Formula  Symmetry  System  Theory  Result
Sc2Au3Al5  Cmc2_1  -  DFT-r2SCAN  calculated band gap 0.00 eV
MgCoAl4  Pmma  -  DFT-r2SCAN  calculated band gap 0.00 eV
Be5O5H  Cm  -  DFT-r2SCAN  theoretical density 2.68 g/cm³; decomposition energy (negative if stable) 143 meV/atom; cohesive energy per atom 5.79 eV atom⁻¹
YTiTaO6 (yttrium titanium tantalum oxide)  P2/m  -  r²SCANh  magnetic moment 0.00 μB per atom
AlSb(BO3)2  R-3  -  rev-vdW-DF2  magnetic moment 0.00 μB per atom
Sr3NdO4  Pm-3m  (210) surface  DFT-r2SCAN  E_surf 0.89 J m-2
OsP2 (osmium diphosphide)  Pnnm  temperature: 300  Boltzmann equation in PET-MAD, on a structure that the potential relaxed and DFT didn't  average κ_L at 300 K (MLIP, BTE) 36.50 W/m·K; lattice contribution to the thermal conductivity at 300 K, maximum over all directions (Boltzmann transport, machine-learnt potential) 37.64 W/m·K; lattice thermal conductivity along the least conductive direction at 300 K (BTE, machine-learned potential) 35.46 W/m·K; lattice thermal conductivity anisotropy ratio κ_max/κ_min at 300 K (BTE, machine-learned potential) 1.06; direction-averaged LTC in the isotopically pure limit at 300 K (MLP-based phonon BTE) 37.18 W/m·K; average fractional linewidth Γ/ω at T = 300 K from the phonon BTE with an ML potential 0.56 %
CaCu5  P6/mmm  -  DFT-PBEsol  bulk modulus 107 GPa